{"compound": "stannite CZGeSe", "system": "(001) face", "method": "DFT-r2SCAN", "ionisation energy [eV]": 4.85}
{"compound": "tetragonal NiSb2Ti4", "space_group": "I4/mcm, no. 140", "method": "DFT-r2SCAN", "atomic volume [Å³/atom]": 18.5}
{"compound": "NaGaGe2O6", "space_group": "C2/c", "method": "DFT-HSE06", "formation energy [eV atom⁻¹]": -1.83}
{"compound": "tetragonal AgInMgSe3", "space_group": "I-42d, no. 122", "method": "r2SCAN+rVV10", "G-modulus [GPa]": 14, "Young's modulus of elasticity [GPa]": 38}
{"compound": "trigonal Br3I4Ta3Te", "space_group": "P3m1, no. 156", "method": "HSE06+D3", "formation energy [eV atom⁻¹]": -0.71}
{"compound": "rhombohedral PdS32Ti15", "space_group": "R3m, no. 160", "method": "DFT-r2SCAN", "incompressibility [GPa]": 51}
{"compound": "monoclinic I2LuO2Sc", "space_group": "C2/m, no. 12", "method": "r2SCAN+rVV10", "mass per unit volume [g/cm³]": 5.93, "formation energy ΔEcp relative to the most competing phases [meV/atom]": 6, "cohesive energy (E_coh) [eV atom⁻¹]": 5.76}
{"compound": "tetragonal GeOs3", "space_group": "P4/mmm, no. 123", "method": "DFT-r2SCAN", "formation energy [eV atom⁻¹]": 0.29}
{"compound": "orthorhombic cesium vanadium trioxide (CsVO3)", "space_group": "Pbcm, no. 57", "method": "DFT-r2SCAN", "formation energy [eV atom⁻¹]": -2.57}
{"compound": "tetragonal AgTc2Zr3", "space_group": "P4/mmm, no. 123", "method": "DFT-r2SCAN", "G-modulus [GPa]": 53, "Young's modulus of elasticity [GPa]": 141}
{"compound": "monoclinic Cu2GeHgSTe3", "space_group": "Cm, no. 8", "method": "r2SCAN+rVV10", "Wulff shape elongation": 1.01, "Wulff shape flatness": 1.08, "fractional area of the dominant set of symmetry-equivalent faces on the Wulff polyhedron [%]": 13, "area-averaged γ of the equilibrium crystal shape (ECS) [J/m²]": 0.49, "5 nm particle formation energy [eV atom⁻¹]": -0.069, "sphericity of the Wulff shape": 0.97}
{"compound": "ScHf4N6", "space_group": "Cmcm", "method": "DFT-r2SCAN", "mass per unit volume [g/cm³]": 10.62, "formation energy ΔEcp relative to the most competing phases [meV/atom]": 23, "cohesive energy (E_coh) [eV atom⁻¹]": 7.23, "density of states at the Fermi level [per eV per atom]": 0.10}